According to optB88-vdW, CaZnSbH (R-3m) has a hole mass (harmonic mean over directions) of 0.154 m_e.
According to rVV10, a free-standing 2D crystal of SrCaI4 (P2/m) (1 layer) has a hole mass (harmonic mean over directions) of 0.613 m_e.
At the r²SCAN+D3(BJ) level, a free-standing 2D crystal of ZrTi2Sn2S10 (C2/m) (1 layer) shows a hole mass (harmonic mean over directions) of 0.425 m_e.
According to r2SCAN meta-GGA, Ga3Al2NP4 (Cm) has a hole mass (harmonic mean over directions) of 0.296 m_e.